## HgMgS$_{2}$ (P4/mmm), (110) slab, 13.6-Å-thick slab
PET-OMAD-S (machine-learned potential) results
E$_{surf}$: 0.30 J/m²

## theta-Al2O3 (C2/m), (110) surface, 8.5 Å film
DFT-PBEsol results
E$_{surf}$: 2.02 J/m²
experimental value: Al2O3 (phase not stated): mean surface energy 0.905 J/m² (polycrystal)

## MgZn3O4 (Cm), (010) surface, 8.1 Å film
MACE-MPA-0+D3(BJ) (machine-learned potential) results
E$_{surf}$: 1.36 J/m²

## AgAu (Pmmn), (010) slab, 12.1-Å-thick slab
revPBE results
remark: doubtful: it includes the strain energy of another functional's geometry
E$_{surf}$: 0.64 J/m²